| Formula | Case | Theory | Remark | Thermochemical threshold at 0 K [eV] |
|---|---|---|---|---|
| O2⁻ formation by electron attachment to gas-phase O3 with loss of a neutral oxygen atom | parent molecule: ozone | PBE0-D3(BJ)//ωB97X-D3(BJ) | not checked against measurements | 0.44 |
| gas-phase Ti(SH)3⁺ production via e⁻ + Ti(SH)4 → Ti(SH)3⁺ + SH + 2e⁻ | - | CCSD(T)//ωB97X-D3(BJ) | not checked against measurements; some of this molecule's thresholds have a large triples correction | 10.85 |
| reaction GeCl4(NH3)(g) + e⁻ → GeCl4⁻(g) + NH3⁺(g) + e⁻ | - | B2GP-PLYP-D3(BJ)//ωB97X-D3(BJ) | not checked against measurements | 8.32 |
| gas-phase ion-pair formation e⁻ + AlCl3(NHMe2) → AlCl2(NHMe2)⁺ + Cl⁻ + e⁻ | - | CCSD(T)//ωB97X-D3(BJ) | not checked against measurements | 7.73 |
| the gas-phase ion-pair formation e⁻ + Ta(NtBu)Br → TaBr⁻ + NtBu⁺ (rearranged) + e⁻ | - | PBE0-D3(BJ)//ωB97X-D3(BJ) | not checked against measurements; a ground state's spin is unsure | 10.59 |
| gas-phase ion-pair formation e⁻ + GaH3(PMe3) → GaH2(PMe3)⁺ + H⁻ + e⁻ | - | CCSD(T)//ωB97X-D3(BJ) | not checked against measurements | 8.01 |
| gas-phase dissociative electron attachment e⁻ + TiCl3(NHMe) → TiCl3⁻ + NHMe | - | ωB97M-V//ωB97X-D3(BJ) | not checked against measurements; unsure, as CCSD(T) disagrees | 0.87 |
| e + AlH2(SH) → H + AlH(SH)+ + 2e (dissociative ionization, gas phase) | - | PBE0-D3(BJ)//ωB97X-D3(BJ) | not checked against measurements | 10.58 |
| gas-phase EI fragmentation pathway AlO(OH) + e⁻ → Al(OH) + O⁺ + 2e⁻ | - | PBE0-D3(BJ)//ωB97X-D3(BJ) | not checked against measurements | 17.99 |
| SiH2I⁻ formation by electron attachment to gas-phase SiH2FI with loss of a neutral fluorine atom | - | PBE0-D3(BJ)//ωB97X-D3(BJ) | not checked against measurements | 4.07 |
| gas-phase dissociative electron attachment e⁻ + Nb(NtBu)H2 → NbH2⁻ + NtBu | - | B2GP-PLYP-D3(BJ)//ωB97X-D3(BJ) | not checked against measurements | 5.18 |
| the gas-phase dissociative ionization e⁻ + Nb(NMe2)4 → Nb(NMe2)3⁺ + NMe2 + 2 e⁻ | - | B2GP-PLYP-D3(BJ)//ωB97X-D3(BJ) | not checked against measurements | 8.58 |